Computed values

planar-constrained hexagonal h-AlN with 8.33% of the cations replaced by Ca and 8.33% by Zr, clamped to the wurtzite phase's (0001) plane at +1% biaxial strain, one quasi-random Al40Ca4Zr4N48 cell / LDA (remark: not checked against measurements) / lattice constant a 3.221 Å / lattice constant c 4.439 Å
glassy SiO_x at x = 1.5 (Si₄₄O₆₆ structural model), reaction Si-O + NH3 → Si-NH2 + H-O of one molecule with one Si-O bond, at one 1.63 Å bond picked as typical, with the attacked Si bonded to 4 O, and the leaving O to 2 Si at an angle of 156° to the bond / r²SCAN+rVV10 (remark: not checked against measurements; the glass is a bond-switching model) / energy of the molecule beside the bond before it reacts (relative to the free gas and the empty glass) -0.40 eV
Ce-doped polar orthorhombic Hf₀.₅Zr₀.₅O₂ (Pca2₁) with Ce on 12.5% of cation sites, clamped to the polar phase's (111) plane at -2% biaxial strain, in its own lowest orientation, one quasi-random Hf14Zr14Ce4O64 cell / HSE06 on r²SCAN+rVV10 geometries (remark: not checked against measurements) / energy relative to the polar Pca21 film -0.4 meV per formula unit
TiN(001)/a-Ta₂O₅/TiN(001) stack with 5.2 extra O atoms per nm², added Al atom (bonded to 1 O at 1.79 Å and 4 N at 2.09 to 2.15 Å; 0.3 Å outside the electrode's outer plane) at Al on Ti's site (0.3 Å outside the electrode's outer plane) in a stack / r²SCAN (remark: one small model of the interface) / Bader charge of Al (ground state) 2.54 e